{"compound": "tetragonal Rb₂AgCuCl₆", "space_group": "I4/mmm", "method": "r2SCAN+rVV10", "E_f [eV/atom]": -1.41}
{"compound": "orthorhombic Ti₃Rh₄Ga", "space_group": "Pmma", "method": "r²SCAN", "E_f [eV/atom]": -0.84}
{"compound": "orthorhombic K₂HgBr₄", "space_group": "Pbam", "method": "r2SCAN+rVV10 shifted to the HSE06 gap", "energy at which direct absorption first reaches 1 per micrometre [eV]": 3.52, "theoretical optical absorption onset relative to E_g [eV]": 0.61, "energy at which direct absorption first reaches 10 per micrometre [eV]": 3.78, "direct contribution to the absorption coefficient at 589 nm [per μm]": 0.00, "ideal PCE at 0.5 μm absorber thickness (direct transitions only) [%]": 1.3}
{"compound": "tetragonal Ti₅FeCo₄", "space_group": "P4/mmm", "method": "r²SCAN", "elastic stiffness constant C11 [GPa]": 274, "elastic stiffness constant C12 [GPa]": 91.4, "elastic stiffness constant C13 [GPa]": 91.0, "elastic stiffness constant C33 [GPa]": 277, "elastic stiffness constant C44 [GPa]": 87.1, "elastic stiffness constant C66 [GPa]": 87.7}